DFT results

Q: What does rev-vdW-DF2 give for a neutral oxygen vacancy (site 2 of 4) in HfGe3O8 in P2/m, No. 10 (48-atom cell, from the pure elements) (remark: doubtful: it includes the strain energy of another functional's geometry)?
A: The ΔE_f is 4.82 eV.

Q: What does PBEsol give for palladium incorporated on the platinum sublattice (10-fold site) in CaPt4Ga6 in P-6m2, No. 187 (1 in 12)?
A: The substitution energy E_sub is 0.28 eV.

Q: What does r2SCAN+D3(BJ) give for Ca3CuIn3Si2 in P-62m, No. 189?
A: The DOS near E_F (about ±0.2 eV) is 0.217 states/eV per atom.

Task: estimate the r2SCAN+rVV10 result for SrGe2I6 in C2/m, No. 12.
Answer: average interlayer distance d 7.013 angstrom

Q: What does LDA give for Co3Zn (110) in P4/mmm, No. 123 (7.1 Å film)?
A: The theoretical E_g is 0.00 eV.

Q: What does PBEsol give for CSiGe2 in Pmn21, No. 31?
A: The DOS near E_F (about ±0.4 eV) is 0.070 states/eV per atom and the ΔH_mix relative to CSi3 (Pmmn) and CGe3 (Pmmn) is 3.397 meV/atom.

Task: estimate the PBEsol result for titanium incorporated on the zirconium sublattice in Zr2AuGe2 in P4/mbm, No. 127 (1 in 12).
Answer: DOS near E_F (about ±0.4 eV) 0.436 states/eV per atom

Q: What does TM give for a neutral O interstitial in ZnNbF6 in P312 (24-atom cell, from the pure elements) (remark: doubtful: it includes the strain energy of another functional's geometry)?
A: The ΔE_f is -4.06 eV.